Calculated properties

Within r2SCAN+rVV10, tetragonal LaAlN2 (space group I-42d, no. 122) is found to have a density of 5.77 g/cm^3, a formation energy with respect to competing phases of 170 meV atom⁻¹ and a cohesive energy of 5.88 eV per atom. PtGa (space group P213) was studied in DFT-r2SCAN, where its density equals 14.76 g/cm^3, its formation energy with respect to competing phases equals 35 meV atom⁻¹, its cohesive energy equals 4.92 eV per atom and its density of states at the Fermi level equals 0.22 per eV per atom. Within DFT-r2SCAN, orthorhombic Ti3O2N2 (space group Cmmm, no. 65) is found to have a density of 4.67 g/cm^3, a formation energy with respect to competing phases of 101 meV atom⁻¹, a cohesive energy of 6.62 eV per atom and a density of states at the Fermi level of 0.44 per eV per atom. Within DFT-r2SCAN, aluminogermanate sodalite Na4Al3Ge3O12I is found to have a density of 3.05 g/cm^3, a formation energy with respect to competing phases of -17 meV atom⁻¹ and a cohesive energy of 5.07 eV per atom. trigonal BeTiN2 (space group P3m1, no. 156) was studied in DFT-r2SCAN, where its density equals 3.98 g/cm^3 and its cohesive energy equals 5.94 eV per atom. Within DFT-r2SCAN, NdCrS3 (space group P21/c) is found to have a density of 4.69 g/cm^3. hexagonal TaReN2 (space group P-6m2, no. 187) was studied in DFT-PBEsol, where its density equals 15.99 g/cm^3, its formation energy with respect to competing phases equals 487 meV atom⁻¹ and its density of states at the Fermi level equals 0.56 per eV per atom. MgNbN2 (space group I41/amd) was studied in DFT-r2SCAN, where its density equals 5.89 g/cm^3, its formation energy with respect to competing phases equals 61 meV atom⁻¹, its cohesive energy equals 5.68 eV per atom and its density of states at the Fermi level equals 0.22 per eV per atom.